Calculated properties

According to optB88-vdW, Co3Cu2 [R-3m] has a density of states within about 0.2 eV of the Fermi energy of 0.855 states/eV per atom, a spin polarisation near the Fermi level of -60.13 % and a largest local spin magnetic moment μ_spin of 1.550 μ_B.
According to r2SCAN+D3(BJ)-ATM, Ag₉Cu [#47] has a density of states within about 0.2 eV of the Fermi energy of 0.246 states/eV per atom.
At the HISS+SOC level, ZrNiAuAl [P-3m1] shows a density of states within about 0.2 eV of the Fermi energy of 0.362 states/eV per atom.
At the GGA-PBEsol level, the (110) surface of Sc3Cu2 [P4/mmm] (9.1 Å film) shows a density of states within about 0.2 eV of the Fermi energy of 1.174 states/eV per atom.
At the r²SCAN level, the FePdP(100) surface [#129] (7.2 Å thick film) shows a density of states within about 0.2 eV of the Fermi energy of 0.589 states/eV per atom and a largest local spin magnetic moment μ_spin of 2.628 μ_B.
According to r²SCAN, the Cs₂TcF₆(112̄0) surface [#164] (9.3 Å thick film) (remark: doubtful: the average over energy may be far from the value at the Fermi level itself, and can even change the other way) has a density of states within about 0.2 eV of the Fermi energy of 1.815 states/eV per atom.
According to r2SCAN+SOC, the (10-11) surface of V4W [R-3m] (10.6 Å film) has a density of states within about 0.2 eV of the Fermi energy of 1.246 states/eV per atom.
At the r²SCAN level, ScZrRuGa [#99] shows a density of states within about 0.2 eV of the Fermi energy of 0.299 states/eV per atom and a Fermi velocity averaged over the Fermi surface of 3.478 10⁵ m/s.
At the GGA-PBEsol level, the ScCoGe(101̄0) surface [#189] (5.5 Å thick film) shows a density of states within about 0.2 eV of the Fermi energy of 0.956 states/eV per atom, a spin polarisation near the Fermi level of -12.93 % and a largest local spin magnetic moment μ_spin of 0.749 μ_B.
At the N12 level, the (10-10) surface of YNi2CuGa4 [R-3m] (3.5 Å film) shows a density of states within about 0.2 eV of the Fermi energy of 0.692 states/eV per atom.
At the rev-vdW-DF2 level, a sheet of FePbO3 [R-3] (2 layers) shows a density of states within about 0.2 eV of the Fermi energy of 0.640 states/eV per atom, a spin polarisation near the Fermi level of -100 % and a largest local spin magnetic moment μ_spin of 1.625 μ_B.
According to TM, an atomically thin sheet of MoReS₄ [#7] (1-layer) has a density of states within about 0.2 eV of the Fermi energy of 0.584 states/eV per atom.
At the optB88-vdW level, the Ag₅Al₂(0001) surface [#166] (15.8 Å thick film) shows a density of states within about 0.2 eV of the Fermi energy of 0.288 states/eV per atom.
According to HSE, the (110) surface of ScAu2Al [Fm-3m] (11.5 Å film) has a density of states within about 0.2 eV of the Fermi energy of 0.389 states/eV per atom.
According to GGA-PBEsol, a (010)-oriented film of Y₃FeAg (thickness t ≈ 8 Å (ordered-cell indices), Zn substitution at the outermost Ag sites) has a density of states within about 0.2 eV of the Fermi energy of 1.069 states/eV per atom.
At the GGA-PBEsol level, a (110) film of HfAu2Zn (about 9 Å thick, with Mn for the outermost Hf) shows a density of states within about 0.2 eV of the Fermi energy of 0.469 states/eV per atom, a spin polarisation near the Fermi level of -13.85 % and a largest local spin magnetic moment μ_spin of 4.198 μ_B.